| formula | system | method | remark | bond distance R(Cl–Ti) [Å] | height h above the top non-H atom of the adsorbate-free slab [Å] |
|---|---|---|---|---|---|
| Mo(110)-(2×1)-O (θ = 1/2, 3-fold hollow sites) | Cl atom (in Cl2Ti; bonded to Ti) of reacted TiCl4 (split into Cl2Ti (on Mo and O) and 2 × Cl (on Mo)), coverage 0.89 × 10¹⁴ cm⁻² | r²SCAN+rVV10 | other products may be lower | 2.21 | 3.3 |